Simulation summary

Formula & Space group & Case & Theory & Remark & Result \\
\hline
TiSTe & P3m1 & +3.6% biaxial strain in the (0001) plane & DFT-LDA & - & DOS within ~0.2 eV of EF 0.511 states/eV per atom \\
In4GaSb5 & R-3m & at 1 GPa & r2SCAN meta-GGA & - & relative volume change -1.726 % \\
Sc2MgSe2Te2 & C2 & - & DFT (PBEsol) & - & B0 20 GPa \\
Au2Al2SeS3 & C2 & - & AK13 & - & harmonic mean of the directional hole effective masses 0.807 m0 \\
Ni4Ca4Si3Ge & R3 & +4.5% biaxial strain in the (0001) plane & HISS & - & calculated Eg 0.00 eV \\
NiPt4Fe4 & I4/mmm & - & DFT-LDA & - & total magnetic moment per atom 1.41 μB/atom \\
GaAl7P2As6 & Pm & - & PET-OMAD-S (machine-learned potential) & - & heat of formation -0.44 eV per atom \\
CdI3 & C2 & +2.4% biaxial strain in the (100) plane, other dimensions held & DD-r2SCANH & - & strong-absorption onset (α = 10 μm⁻¹) 3.872 eV; reflectivity R(λ = 589 nm) 12.45 %; index of refraction at 589 nm 2.090; k (589 nm) 0.000; index of refraction at 193 nm 1.805; k (193 nm) 0.855 \\
rutile MoO2 & P4_2/mnm & - & r2SCAN meta-GGA & doubtful: the cells may differ in a second way, such as a distortion that only some of them made, so their differences needn't come from the stated change & total magnetic moment per atom 0.67 μB/atom \\
Ag3NaK2C6 & C2/m & - & r2SCAN meta-GGA & - & harmonic mean of the directional hole effective masses 1.245 m0 \\
MoW2Se3STe2 & P1 & P1 order with 46% unlike pairs & M06-SX & - & calculated Eg 1.52 eV \\
PbCaLi2Cl6 & R3 & -1.5% uniaxial strain along [0001] & PET-OMAD-S (machine-learned potential) & - & V/N 23.2 Å3/atom \\